bare TiN(100) slab, reaction Ru(tmm)(CO)3 → Ru(tmm)(CO)2* + CO* (Ru(tmm)(CO)3 = tricarbonyl(trimethylenemethane)ruthenium) at a full inhibitor layer of butylsilane (bound by SiH3(nBu) → SiC4H11* + ½ H2; 5.6 per nm²), 1.78 nm² cell by r2SCAN+rVV10 (remark: not checked against measurements; from a constrained structure, not a true saddle; its electronic state is in doubt) => E$_a$ from the adsorbed state 5.54 eV